* gas-phase dissociative ionization e⁻ + La(OH)(OiPr)2 → La(OH)(OiPr)⁺ + OiPr + 2 e⁻: PBE0-D3(BJ)//ωB97X-D3(BJ) (remark: not checked against measurements) thermochemical threshold energy at 0 K 9.32 eV
* F-covered amorphous SiO2 (4.1 F atoms/nm²), etch step (*O)2SiF2 + Cl2(g) → (*O)SiClF2 + *OCl (Cl2 breaking the Si-O back bond; once the site has reacted with 1 HF), four-coordinate silicon site, initial bond distances 1.56 and 1.57 Å to fluorine, 1.60 and 1.60 Å to oxygen, 1.45 nm² cell: HSE06-D3(BJ)//r2SCAN+rVV10 (remark: r2SCAN+rVV10 missed its lab check on barriers; a lower path may exist; one patch of a glass that a learned potential made; one site of one small amorphous model; the surface is metastable, as it has a lower form) activation barrier (from the adsorbed state) 3.60 eV, transition-state energy (relative to the separated reactants) 3.29 eV, reverse barrier 1.95 eV, overall barrier (largest rise from any state to a later one) 3.60 eV
* formation of [Zn(C6H15NO3)(H2O)2]²⁺ from [Zn(H2O)6]²⁺ and C6H15NO3 with release of 4 H2O in aqueous solution, ligand, in any protonation state: triethanolamine: ωB97M-V/C-PCM//B3LYP-D4 with no outer waters (remark: the same calculation in ωB97M-V/SMD missed its lab check) log10 of the binding constant at 25 °C 9.0
* InP (indium monophosphide), phosphorus–beryllium defect pair (P_In–Be_In), charge 0, Cs symmetry, local vibrational mode: the 8th highest of 13 found about its light atoms, mostly of atoms other than the defect's Be and P, in a phonon gap: r2SCAN (remark: further local modes may be missing) share of the mode's kinetic energy (on a P 2.28 Å from the defect's P, the higher in share of 2 such) 0.32, share of the mode's kinetic energy (on a P 2.28 Å from the defect's P, the lower in share of 2 such) 0.29, share of the mode's kinetic energy (on a P 2.31 Å from the defect's P) 0.22, share of the mode's kinetic energy (on a P 2.24 Å from the defect's Be) 0.03
* clean Ge(100)-p(2×2) with buckled dimers, C atom (bonded to 2 F and C, and to Ge of the surface; C-F 1.37 Å, C-C 1.50 Å, C-surface Ge 2.05 Å) of intact adsorbed hexafluorobutadiene, θ = 0.78 nm⁻²: r2SCAN ΔSCF on r2SCAN+rVV10 geometries (remark: its lab check passed, but had no case like this) core-level C 1s binding energy (from the vacuum level of the adsorbate-free surface, calibrated to one measured line) 293.08 eV
* rutile germanium(IV) oxide, nickel replacing germanium, μ_tot(q = 0) = 0 μB, μ_tot(q = -1) = 1 μB: DD-r2SCAN (remark: such values missed their lab check) vertical emission energy if radiative (electron capture at charge 0) 2.52 eV, vertical photoionization energy (electron release from charge -1) 4.59 eV, vertical emission energy if radiative (hole capture at charge -1) 0.41 eV, vertical photoionization energy (hole release from charge 0) 2.48 eV
* reaction Ni(tmeda)Cl* → NiCl* + tmeda* on Al-terminated NiAl(100), tmeda: tetramethylethylenediamine: r2SCAN+rVV10//rev-vdW-DF2 (remark: this method puts whole depositions too far uphill) reaction energy (each species adsorbed separately) 0.29 eV
* amorphous indium gallium zinc oxide with an atomic ratio of In:Ga:Zn = 3:1:1, O atom (neighbours In at 2.06 Å (which has 5 O), In at 2.12 Å (6 O), In at 2.17 Å (7 O)), pristine, quenched model 7, 1 eV broadening, energies calibrated against the measured ZnO peak: r2SCAN with a full core hole (remark: not checked against measurements; a learned potential made the glass) peak cross-section of the O K-edge absorption (1st of 2 peaks) 1.21 Mb, peak cross-section of the O K-edge absorption (2nd of 2 peaks) 0.70 Mb
* an O vacancy with added 2 H near the interface of Al2O3 on GaN(0001), 0.8 Å into the amorphous Al2O3 from interface 1, the Ga face, (0001), of GaN against Al2O3: r2SCAN (remark: one site in one model; shallow levels aren't counted; the passivant doesn't stay bonded at the defect; a nearby site is lower; a lower state of another sort isn't counted) stable charge with the Fermi level at the VBM of GaN 4 e, stable charge with the Fermi level at the CBM of GaN 0.00 e
* Si(110) covered with hydrogen except at the reacting site, band of the Si-H stretch of SiH bonded to three Si (4 modes per cell) beside the reacting site before the step GeCl4(g) → GeCl3* + Cl* (at two bonded surface atoms (bare Si and bare Si)), cell area 1.3 nm²: PBEsol harmonic wavenumber (intensity-weighted mean) 2077 cm-1
* Al2O3 on (0001) 4H-SiC, O atom (bonded to 4 Al at 1.78 to 2.13 Å; 3.4 Å from the defect's centre; 5.1 Å into the amorphous Al2O3 from the interface at the C face (000-1) of 4H-SiC) at an O vacancy (charge +2; 5.3 Å into the amorphous Al2O3 from the interface at the C face (000-1) of 4H-SiC) in a stack: HSE06 ΔSCF (remark: atoms' shifts narrowly missed their lab check; one small model of the interface; includes a wider rearrangement of the stack) core-level O 1s binding-energy shift (relative to the same atom without the defect) 1.00 eV
* the aqueous cleavage of the Si-O bond of Si(CH2CH2CF3)(OH)2-OSiH3 (a cluster model of a low-k film or a silane's monolayer) by OH⁻, 3 further explicit waters, etchant at 1 mol/L, associative path: ωB97M-V/SMD//B3LYP-D4 (remark: this method missed its lab check; the change with temperature is unreliable) Gibbs energy barrier at 80 °C (largest rise from the reactants or any minimum reached first) 55.9 kJ/mol, log10 of the Eyring rate per bond in s⁻¹ (80 °C, 1 mol/L of etchant) 4.6
* tantalum-containing Σ = 7 (321)[-111] symmetrical tilt boundary in face-centred cubic Cu, substituted for Cu, areal solute concentration 4.18 atoms/nm²: PBEsol + Landauer transport (remark: the same calculation in r2SCAN missed its lab check on pure metals' clean boundaries; may not be converged) specific resistance added to the clean boundary's 0.537 fΩ m², specific resistance 0.692 fΩ m², mean electron reflection probability 44.2 %, Landauer conductance per area 0.6390 ×10¹⁵ S/m²
* gaseous ReO2F3, name: trifluorodioxorhenium: G0W0@ωB97X-D3(BJ)//ωB97X-D3(BJ) (remark: not checked against measurements) binding energy of occupied level 7 (counted from the highest, with levels of like energy grouped) 16.2 eV, binding energy of occupied level 8 (counted from the highest, with levels of like energy grouped) 16.8 eV, binding energy of occupied level 9 (counted from the highest, with levels of like energy grouped) 17.8 eV, binding energy of occupied level 10 (counted from the highest, with levels of like energy grouped) 18.1 eV, binding energy of occupied level 11 (counted from the highest, with levels of like energy grouped) 18.4 eV, binding energy of occupied level 12 (counted from the highest, with levels of like energy grouped) 18.9 eV
* reaction ZrI* + H* → Zr* + HI* on Si-terminated ZrSi2(021) (axes c < a < b): rev-vdW-DF2 (remark: this method missed its lab check; the path's real top is probably higher; probably too high; only an estimate, as no saddle converged) activation barrier from the separately adsorbed reactants 2.60 eV
* the reaction Mo(Cp)* → Mo(cyclo[CCHCHCHCH])* + H* on Si-terminated Mo5Si3(110): rev-vdW-DF2 C-H distance in the transition state (breaking bond) 1.54 Å, magnitude of the transition state's imaginary frequency (rigid slab) 866 cm-1, net Bader charge on the adsorbate in the transition state -0.15 e, zero-point correction to the forward barrier -0.17 eV